We ran Boltzmann equation in r2SCAN, with Ho's mass set to 232 on Ho2C2Te (space group C2/c) (temperature: 300, mass of: Ho, mass: 232.0) and found that its r²SCAN BTE mode-averaged phonon linewidth normalized by frequency at 300 K with mass substitution on one element is 3.30 %, its off-diagonal share of the phonon thermal conductivity at 300 K from r2SCAN Boltzmann transport with one atomic species assigned a different mass is 6.00 %, its relative weight of four-phonon processes in the scattering of heat-conducting phonons at 300 K after changing the mass of one atomic species (r2SCAN Boltzmann transport) is 12.0 % and its phonon mean free path at 50% cumulative lattice thermal conductivity at 300 K (BTE, r2SCAN, one element's mass changed) is 10.5 nm.